Computed values

Crystal  Symmetry  Case  Method  Remark  Highest phonon wavenumber at q = 0 (without LO–TO splitting) [cm-1]
MgHfIrZn  F-43m, cubic  on the lattice of MgTiIrZn  PBEsol  without LO-TO splitting  326
Li2TlPO4  I-42m  -1% uniaxial strain along [100]  PET-MAD-S 1.6 (machine-learned potential)  without LO-TO splitting  966
Zn4SSeTe2  Cm  +3% uniaxial strain along [010]  HSE06  without LO-TO splitting  292
MgZn2Al2O6  R3m, rhombohedral  -  PBEsol  without LO-TO splitting  717
AuAsTe4  C2/m, monoclinic  -0.75% uniaxial strain along [100]  MACE-MPA-0 (machine-learned potential)  without LO-TO splitting  145
Rb2Cu2OSe  Amm2  -  r2SCAN  without LO-TO splitting  603
KIrS2  R3m, rhombohedral  +3% uniaxial strain along [0001]  PBEsol+SOC  without LO-TO splitting  338
LiHfRhSn  F-43m, cubic  -  PBEsol  without LO-TO splitting  397